Compound & Symmetry & Functional & Result \\
\hline
C$_4$H$_{14}$F$_4$N$_2$Si & P2$_1$/c & r2SCAN+rVV10 shifted to the HSE06 gap & static index of refraction (electronic only) 1.49; clamped-ion dielectric permittivity ε(∞) 2.22; real part of the complex refractive index at 589 nm 1.50; birefringence in the long-wavelength limit 0.010; Δn at 589 nm 0.010; Abbe value 93 \\
SrPdIn$_3$ intermetallic & I4mm & r2SCAN meta-GGA & reflection dip wavelength λ$_{dip}$ 490 nm; reflectivity at the bottom of the spectral dip 47 % \\